Mg4As2N (I4/mmm) was studied in r²SCAN, where its phonon-limited resistivity at room temperature along the most conductive direction (r2SCAN) equals 55.56 μΩ·cm, its ρ_max/ρ_min over crystal directions in r2SCAN equals 1.43, its phonon contribution to the resistivity at 77 K (Ziman formula, r2SCAN meta-GGA) equals 9.31 μΩ·cm, its phonon-limited TCR at room temperature equals 0.37 % per K, its Drude relaxation time at room temperature (r2SCAN) equals 9.2 fs and its plasma energy ħω_p (r2SCAN) equals 2.93 eV.
Within Boltzmann equation in PET-MAD, on a structure that the potential relaxed and DFT didn't, ThOsTe3 (Cmcm) (temperature: 300) is found to have an off-diagonal fraction κ_OD/κ_L at room temperature (phonon Boltzmann transport, MLFF) of 3 %, a proportion of heat-carrying phonon scattering due to 4-phonon interactions at room temperature (Peierls-Boltzmann equation, machine-learning force field) of 6 % and a Λ_50 at room temperature (phonon BTE, MLIP) of 26.9 nm.
TlCaF3 (R-3) was studied in HSE06, of the electrons alone, at long wavelengths, where its birefringence equals 0.031 and its index of refraction equals 1.541.
tetragonal double perovskite Sr2CaWO6 was studied in a calculation of effective masses (r2SCAN on HSE06's structure, without spin-orbit coupling), where its average effective mass of holes with the r²SCAN functional equals 4.83 mₑ, its electron effective mass for density of states calculations equals 2.08 mₑ, its lightest principal electron mass equals 0.68 mₑ, its maximum directional electron effective mass equals 1.38 mₑ, its energy separation to the next conduction band at the CBM equals 1.05 eV and its density of states effective mass of holes m_dh equals 15.91 mₑ.